Computed values

compound & symmetry & system & functional & remark & result \\
\hline
InAlP$_2$ (indium aluminum phosphide) & P3m1, No. 156 & +3% uniaxial strain along [1-100], other dimensions held & LDA & - & hole eff. mass (directional harmonic avg.) 0.228 m₀ \\
K3AgCr2O8 & P-3m1 & +3.38% shear strain between [0001] and [1-100] & PBE & doubtful & hole eff. mass (directional harmonic avg.) 7.001 m₀ \\
RbLaAu4O8 & I-4 & - & PBEsol & doubtful & hole eff. mass (directional harmonic avg.) 3.159 m₀ \\
SrPbSn$_2$O$_6$ (strontium lead tin oxide) & P4/mmm, No. 123 & - & PBEsol & doubtful & hole eff. mass (directional harmonic avg.) 1.332 m₀ \\
cubic perovskite HfSrO$_3$ & - & at 6 GPa & BLYP & doubtful & hole eff. mass (directional harmonic avg.) 1.308 m₀ \\
Au$_4$OS & P-43m, No. 215 & - & rSCAN & - & hole eff. mass (directional harmonic avg.) 0.320 m₀ \\
AlB$_2$P$_3$ & P3m1, No. 156 & -1% uniaxial strain along [0001] & PBE & - & hole eff. mass (directional harmonic avg.) 0.367 m₀; strain-induced change in total energy 1.394 meV atom⁻¹; uniaxial stress (+ tensile, − compressive) -3.035 GPa \\
Zn$_2$SSe & P3m1, No. 156 & - & PBEsol+D3 & - & hole eff. mass (directional harmonic avg.) 0.335 m₀ \\